rev-vdW-DF2 run on otherwise H-covered Si(110), band of the Si-H stretch of SiH bonded to three Si (2 modes per cell) at the reacting site after the step Cl* + H* → HCl(g) (at two bonded surface atoms (Ge-Cl and Ge-H)), 1.3 nm² cell (remark: the product may have lower forms) finished: mean length of the stretching bonds = 1.509 Å
r²SCAN+rVV10 run on amorphous SiO2 with 4.1 OH per nm², band of the symmetric C-H stretch of CH3 bonded to Si (2 modes per cell) at the reacting site after the step O-H* + SiMe3Cl → O-SiMe2Cl* + CH4, 1.5 nm² cell (remark: one small patch, and a learned potential made the glass; the product may have lower forms) finished: mean length of the stretching bonds = 1.093 Å, Cartesian force constant between the bond's two atoms (along the bond) = 30.3 eV/Å²